Within r2SCAN+rVV10, the removal of one surface atom as TiO2(g) on initially bare TiN(100) after substitution of 2.8 N/nm² by O (0.71 nm² supercell) (remark: not checked against measurements; an upper bound) is found to have a removal energy (at the easiest site found, with any ligands taken from the surface) of 10.62 eV. Within HSE06, a Cu atom occupying a Sc lattice site in cubic Sc₂O₃ (space group Ia3̄) (Wyckoff 8a site, 6-fold coordinated by O, mean neighbour distance 2.12 Å) is found to have a distance from the Cu atom to its nearest neighbour, O (charge +2) of 1.88 Å, a displacement of the Cu atom from the lattice site (charge +2) of 0.00 Å, a distance from the Cu atom to its nearest neighbour, O (charge +1) of 1.93 Å, a displacement of the Cu atom from the lattice site (charge +1) of 0.00 Å, a distance from the Cu atom to its nearest neighbour, O (charge 0) of 2.05 Å and a displacement of the Cu atom from the lattice site (charge 0) of 0.00 Å.